| Formula | System | Theory | Remark | Core-level C 1s binding-energy shift (relative to C bonded to 3 H and C in gaseous acetone) [eV] |
|---|---|---|---|---|
| amorphous SiO₂ after drying, with 1.4 free OH/nm² and exposed, strained Si centers | C atom (in C3H6O; bonded to 3 H and C; 0.3 Å above the adsorbate-free surface's top heavy atom) of reacted acetone (inserted into a surface Si-O bond), adsorbed at a surface density of 0.69 × 10¹⁴ per cm² | HSE06 ΔSCF on r2SCAN+rVV10 geometries | not checked against measurements; one small patch, and a learned potential made the glass; the surface is metastable, as it has a lower form; other products may be lower | -0.97 |